First-principles data

| compound | symmetry | system | method | remark | result | measured |
|---|---|---|---|---|---|---|
| delta-molybdenum mononitride | P6_3mc | +0.75% equibiaxial strain in (0001) | r2SCAN | - | cell length a 5.792 Å; lattice parameter c 5.614 Å; ρ 8.955 g cm⁻³; average nearest-neighbor distance 2.147 Å; shortest Mo–X distance (X in the first shell) 2.134 Å; first-shell Mo bond distance (max.) 2.228 Å | unstrained MoN (hexagonal): density 9.18 g/cm³ (theoretical density); unstrained MoN (hexagonal, N superlattice, P63mc): a = 5.725, c = 5.608 Å |
| HfZrO4 | I41/a | - | r2SCAN | - | theoretical Eg (direct) 4.853 eV | - |
| monoclinic ScIn4Al3N8 | Pm | lattice parameters set to ScGa4Al3N8 values | HSEsol | - | theoretical energy band gap 2.43 eV | - |
| cubic Li2PdAu | Fm-3m | - | PBE | - | mean atomic volume 14.2 A^3/atom | - |
| trigonal Ag2ZnSiH8 | P3m1 | - | r2SCAN | doubtful: it includes the strain energy of another functional's geometry | heat of formation 0.38 eV/atom | - |
| CdMnZnSe3 | Imm2 | - | LDA | not the ground state | net magnetic moment μ 0.83 μB/atom | - |
| tetragonal Si2CGe | I-42d | - | LDA | - | mean atomic volume 14.4 A^3/atom | - |
| trigonal Ge2Sc2Te5 | P-3m1 | P-3m1 ordering, 29% unlike pairs | rev-vdW-DF2 | - | cell length a 4.169 Å; lattice parameter c 17.06 Å; ρ 5.645 g cm⁻³; average nearest-neighbor distance 2.917 Å | - |
| orthorhombic ZrTiVSi3 | Amm2 | sheared by +0.75% between the [001] and [010] axes | r2SCAN | - | average DOS within approximately ±0.2 eV of the Fermi level 0.417 states/eV per atom; E_strained − E_unstrained 0.305 meV per atom; tangential stress 0.845 GPa | - |
| tetragonal bismuth oxide bromide | - | +0.8% equibiaxial strain in (001) | HSE06@PBE | - | theoretical energy band gap 2.99 eV | unstrained BiOBr (P4/nmm): band gap 2.7 eV |
| rhombohedral GaAlO3 | R-3 | - | SevenNet-l3i5 (machine-learned potential) | - | G_VRH 104.8 GPa; Young's modulus E in the Hill approximation 269.9 GPa; stiffness matrix element C11 386.8 GPa; stiffness matrix element C12 155.1 GPa; stiffness matrix element C13 111.3 GPa; stiffness matrix element C33 378.1 GPa | - |
| CaSc2ZrO6 | R32 | - | BLYP | - | hole effective mass (harmonic mean over directions) 0.819 m_0 | - |
| monoclinic CoNiGeSi | P2_1 | under biaxial strain of +2% in the (001) plane, other dimensions fixed | PBE | - | average DOS within approximately ±0.2 eV of the Fermi level 0.521 states/eV per atom; E_strained − E_unstrained 10.12 meV per atom; mean in-plane normal stress in the tension-positive convention 6.438 GPa | - |
| CoTa2O6 | P42/mnm | +1.5% uniaxial strain along [100] | PBEsol | - | net magnetic moment μ 0.33 μB/atom | - |
| trigonal MgZn2O3 | P3m1 | P3m1 ordering, 33% unlike pairs | SevenNet-0+D3(BJ) (machine-learned potential) | - | heat of formation -1.90 eV/atom | - |
| bcc molybdenum | - | uniaxially strained by -1.2% along [111] | EAM (force field) | - | E_strained − E_unstrained 2.178 meV per atom; axial stress under uniaxial loading (tensile positive) -3.773 GPa | - |
| tetragonal Ta2MoC3 | I4/mmm | -3% strain along [100], no Poisson relaxation | PBE | - | average nearest-neighbor distance 2.175 Å; shortest Mo–X distance (X in the first shell) 2.187 Å; first-shell Mo bond distance (max.) 2.254 Å | - |
| hexagonal ZrNbC2 | P-6m2 | - | PET-OMat-S (machine-learned potential) | - | stiffness matrix element C11 356.6 GPa; stiffness matrix element C12 138.6 GPa; stiffness matrix element C13 109.9 GPa; stiffness matrix element C33 527.7 GPa; stiffness matrix element C44 -23.10 GPa | - |
| hexagonal ordered W0.75Mo0.25Se2 | P-6m2 | - | LDA | - | theoretical Eg (direct) 1.224 eV | - |
| tetragonal CdSnO2 | P4/nmm | - | r2SCAN+rVV10 | - | mean atomic volume 15.7 A^3/atom | - |
| tetragonal Sr2GaAsN4 | P4mm | - | PET-OMat-S (machine-learned potential) | - | mean atomic volume 14.6 A^3/atom | - |
| tetragonal Fe6CoPt | P4/mmm | - | EAM (force field) | - | stiffness matrix element C44 129.7 GPa; Poisson's ratio (Voigt–Reuss–Hill average) 0.321; longitudinal wave velocity of the polycrystalline aggregate 5.515 km s⁻¹; polycrystalline transverse sound velocity 2.833 km s⁻¹; θD from elastic constants 418.6 K | - |
| monoclinic ordered PtSi0.25Ge0.75 | Pm | under biaxial strain of +1% in the (010) plane, other dimensions fixed | MACE-MPA-0 (machine-learned potential) | - | E_strained − E_unstrained 3.452 meV per atom; mean in-plane normal stress in the tension-positive convention 3.243 GPa | - |
| orthorhombic NbTa5IrPt | Pmm2 | +2% equibiaxial strain in (100) | PBE | - | mean atomic volume 17.9 A^3/atom | - |